Q: What does SevenNet-l3i5 (machine-learned potential) give for cubic InNi2 (Fd-3m, cubic)?
A: The polycrystalline longitudinal elastic wave velocity vl is 4.484 km/s, the transverse sound velocity vt of the polycrystalline aggregate is 1.882 km/s and the Debye characteristic temperature from elastic data is 262.5 K.

Q: What does DFT (PBEsol) give for BaSrInGaAl2 (Imm2)?
A: The polycrystalline longitudinal elastic wave velocity vl is 3.770 km/s, the transverse sound velocity vt of the polycrystalline aggregate is 2.246 km/s and the Debye characteristic temperature from elastic data is 245.7 K.

Task: estimate the BEEF-vdW result for cubic Co3TiB (Pm-3m, cubic).
Answer: polycrystalline longitudinal elastic wave velocity vl 6.980 km/s, transverse sound velocity vt of the polycrystalline aggregate 3.822 km/s and Debye characteristic temperature from elastic data 572.5 K

Task: estimate the PET-OMAD-S (machine-learned potential) result for CsCl-type GaIr.
Answer: polycrystalline longitudinal elastic wave velocity vl 4.473 km/s, transverse sound velocity vt of the polycrystalline aggregate 2.137 km/s and Debye characteristic temperature from elastic data 298.6 K